{"formula": "orthorhombic Nb2W4Mo intermetallic", "sg": "Fmm2", "xc": "DFT (PBE)", "mean atomic volume [A^3/atom]": 16.6}
{"formula": "orthorhombic lithium silver fluoride (LiAgF2)", "sg": "Pmn2_1", "xc": "PET-MAD-S 1.6 (machine-learned potential)", "mean atomic volume [A^3/atom]": 12.8}
{"formula": "monoclinic CoAl6 intermetallic", "sg": "C2/m", "xc": "MACE-MPA-0 (machine-learned potential)", "mean atomic volume [A^3/atom]": 14.8}
{"formula": "monoclinic SnGeSb2SeTe4", "sg": "Cm", "xc": "DFT (PBE)", "mean atomic volume [A^3/atom]": 32.8}
{"formula": "TaNbW2Si8", "sg": "P-1", "xc": "r2SCAN meta-GGA", "mean atomic volume [A^3/atom]": 14.0}
{"formula": "monoclinic ordered GaSe0.25S0.75", "sg": "Cm", "xc": "r²SCAN+D3(BJ)", "mean atomic volume [A^3/atom]": 22.3}
{"formula": "SnGe3", "sg": "P3m1", "xc": "DFT (PBEsol)", "mean atomic volume [A^3/atom]": 25.7}
{"formula": "Cd2Hg6SSeTe6", "sg": "Pm", "xc": "DFT (PBE)", "mean atomic volume [A^3/atom]": 34.7}
{"formula": "tetragonal ZrSi4GeN8", "sg": "I-4", "xc": "GFN1-xTB (tight binding)", "mean atomic volume [A^3/atom]": 11.2}
{"formula": "trigonal ordered Si0.75Ge0.25", "sg": "P3m1", "xc": "r2SCAN meta-GGA", "mean atomic volume [A^3/atom]": 20.7}
{"formula": "monoclinic AuMgPt4 intermetallic", "sg": "Pm", "xc": "DFT (PBEsol)", "mean atomic volume [A^3/atom]": 15.4}
{"formula": "orthorhombic ordered Ga0.25Al0.75As", "sg": "Amm2", "xc": "DFT (PBEsol)", "mean atomic volume [A^3/atom]": 22.9}